Computed values

* Ga2LaNi2Sc (P-3m1, no. 164): PBEsol+DMFT maximum dynamically screened moment of a d shell in the paramagnetic state 0.059 Bohr magnetons, maximum equal-time d-shell moment 1.027 Bohr magnetons, mass enhancement m*/m 1.119
* FeGa2Ni5 (I4/mmm, no. 139), (100) slab, 3.7 Å thick film: PBEsol+DMFT maximum dynamically screened moment of a d shell in the paramagnetic state 2.731 Bohr magnetons, maximum equal-time d-shell moment 2.877 Bohr magnetons
* Se8V3W (Cm, no. 8): PBEsol+DMFT maximum dynamically screened moment of a d shell in the paramagnetic state 0.560 Bohr magnetons, maximum equal-time d-shell moment 1.878 Bohr magnetons, mass enhancement m*/m 1.495
* A15 AlMo3: PBEsol+DMFT maximum dynamically screened moment of a d shell in the paramagnetic state 0.000 Bohr magnetons, maximum equal-time d-shell moment 1.756 Bohr magnetons
* FeOPdTe (P4/nmm, no. 129), (100) slab, 5.8 Å thick film: PBEsol+DMFT maximum dynamically screened moment of a d shell in the paramagnetic state 3.462 Bohr magnetons, maximum equal-time d-shell moment 3.546 Bohr magnetons
* Co2FeGa (P4/mmm, no. 123): PBEsol+DMFT maximum dynamically screened moment of a d shell in the paramagnetic state 2.466 Bohr magnetons, maximum equal-time d-shell moment 2.697 Bohr magnetons
* MnSn2Y6 (P-62m, no. 189), (10-10) slab, 14.0 Å thick film: PBEsol+DMFT maximum dynamically screened moment of a d shell in the paramagnetic state 2.408 Bohr magnetons, maximum equal-time d-shell moment 3.049 Bohr magnetons, mass enhancement m*/m 1.861
* MgB4 (Pnma), Ru substituting for Mg, 1 in 8: PBEsol+DMFT maximum dynamically screened moment of a d shell in the paramagnetic state 0.663 Bohr magnetons, maximum equal-time d-shell moment 1.496 Bohr magnetons
* S3SnTeV (P3m1, no. 156): PBEsol+DMFT maximum dynamically screened moment of a d shell in the paramagnetic state 1.218 Bohr magnetons, maximum equal-time d-shell moment 2.124 Bohr magnetons
* CoCu (R-3m, no. 166): PBEsol+DMFT maximum dynamically screened moment of a d shell in the paramagnetic state 0.827 Bohr magnetons, maximum equal-time d-shell moment 1.618 Bohr magnetons, mass enhancement m*/m 2.235
* RhIn6 (P4/mmm), Zn substituting for In (site 1 of 3), 8.33% Zn: PBEsol+DMFT maximum dynamically screened moment of a d shell in the paramagnetic state 0.000 Bohr magnetons, maximum equal-time d-shell moment 1.106 Bohr magnetons
* BaFeO3 (Pm-3m, no. 221), Y at the Ba position (Y_Ba), substituted fraction x = 1/7: PBEsol+DMFT maximum dynamically screened moment of a d shell in the paramagnetic state 3.861 Bohr magnetons, maximum equal-time d-shell moment 4.008 Bohr magnetons
* InO4Ru, (001) film, ~8 Å thick, indexed on the ordered crystal's axes, outermost O replaced by Se: PBEsol+DMFT maximum dynamically screened moment of a d shell in the paramagnetic state 0.888 Bohr magnetons, maximum equal-time d-shell moment 1.727 Bohr magnetons, mass enhancement m*/m 1.815
* Mg5RhAg (P4/mmm), Pb substituting for Ag, 1 in 4: PBEsol+DMFT maximum dynamically screened moment of a d shell in the paramagnetic state 0.020 Bohr magnetons, maximum equal-time d-shell moment 0.839 Bohr magnetons
* FeMnP2Zr (I-4m2, no. 119): PBEsol+DMFT maximum dynamically screened moment of a d shell in the paramagnetic state 0.208 Bohr magnetons, maximum equal-time d-shell moment 1.806 Bohr magnetons
* Na2CoSnO4 (P2/m), F substituting for O (3-fold site), 1 in 16: PBEsol+DMFT maximum dynamically screened moment of a d shell in the paramagnetic state 2.900 Bohr magnetons, maximum equal-time d-shell moment 2.919 Bohr magnetons
* B2 MnNi (Pm-3m, no. 221), Co at the Ni position (Co_Ni), substituted fraction x = 1/16: PBEsol+DMFT maximum dynamically screened moment of a d shell in the paramagnetic state 3.542 Bohr magnetons, maximum equal-time d-shell moment 3.691 Bohr magnetons
* BaNi3 (R-3m), (11-20) surface, 4.1 Å film: PBEsol+DMFT maximum dynamically screened moment of a d shell in the paramagnetic state 0.783 Bohr magnetons, maximum equal-time d-shell moment 1.028 Bohr magnetons, mass enhancement m*/m 4.826
* L12 TiCo3 (Pm-3m), Ge substituting for Co, 1 in 24: PBEsol+DMFT maximum dynamically screened moment of a d shell in the paramagnetic state 0.380 Bohr magnetons, maximum equal-time d-shell moment 1.615 Bohr magnetons
* 2H-molybdenum disulphide (P63/mmc, no. 194): PBEsol+DMFT maximum dynamically screened moment of a d shell in the paramagnetic state 0.006 Bohr magnetons, maximum equal-time d-shell moment 1.735 Bohr magnetons
* dinickel silicide (Pmmn, no. 59), neutral missing Ni atom (v_Ni) (12-fold site), 36-atom simulation cell: PBEsol+DMFT maximum dynamically screened moment of a d shell in the paramagnetic state 0.058 Bohr magnetons, maximum equal-time d-shell moment 0.982 Bohr magnetons
* Al2Rh (I4/mmm, no. 139): PBEsol+DMFT maximum dynamically screened moment of a d shell in the paramagnetic state 0.031 Bohr magnetons, maximum equal-time d-shell moment 1.119 Bohr magnetons, mass enhancement m*/m 1.064
* LiCaCoH6, (110) film, about 9 Å thick, with Br for the outermost H: PBEsol+DMFT maximum dynamically screened moment of a d shell in the paramagnetic state 0.700 Bohr magnetons, maximum equal-time d-shell moment 1.294 Bohr magnetons
* sodium manganese pyrophosphate (P-1, no. 2), Cd at the Na position (Cd_Na) (5-fold site), substituted fraction x = 1/8: PBEsol+DMFT maximum dynamically screened moment of a d shell in the paramagnetic state 4.880 Bohr magnetons, maximum equal-time d-shell moment 4.892 Bohr magnetons
* Y2MnSnO6 (R3), neutral O vacancy (site 2 of 2), 40-atom cell: PBEsol+DMFT maximum dynamically screened moment of a d shell in the paramagnetic state 4.828 Bohr magnetons, maximum equal-time d-shell moment 4.846 Bohr magnetons
* Co3Fe2Ge (P-3m1, no. 164), Ni at the Fe position (Ni_Fe) (site 2 of 3), substituted fraction x = 1/12: PBEsol+DMFT maximum dynamically screened moment of a d shell in the paramagnetic state 2.479 Bohr magnetons, maximum equal-time d-shell moment 2.712 Bohr magnetons
* A15 Mo3Sn: PBEsol+DMFT maximum dynamically screened moment of a d shell in the paramagnetic state 0.092 Bohr magnetons, maximum equal-time d-shell moment 1.768 Bohr magnetons, mass enhancement m*/m 1.120
* CuHgO2 (C2/m, no. 12), (010) slab, 4.5 Å thick film: PBEsol+DMFT maximum dynamically screened moment of a d shell in the paramagnetic state 0.027 Bohr magnetons, maximum equal-time d-shell moment 0.839 Bohr magnetons, mass enhancement m*/m 1.008
* GaMnNi6 (P-6m2, no. 187): PBEsol+DMFT maximum dynamically screened moment of a d shell in the paramagnetic state 3.404 Bohr magnetons, maximum equal-time d-shell moment 3.597 Bohr magnetons
* La4Ni3O8 (I4/mmm): PBEsol+DMFT maximum dynamically screened moment of a d shell in the paramagnetic state 0.475 Bohr magnetons, maximum equal-time d-shell moment 1.055 Bohr magnetons
* MgVO3 (Cmcm): PBEsol+DMFT maximum dynamically screened moment of a d shell in the paramagnetic state 1.011 Bohr magnetons, maximum equal-time d-shell moment 1.585 Bohr magnetons
* Ag2CrO2, (10-10) film, ~10 Å thick, outermost Ag replaced by Na: PBEsol+DMFT maximum dynamically screened moment of a d shell in the paramagnetic state 2.883 Bohr magnetons, maximum equal-time d-shell moment 3.039 Bohr magnetons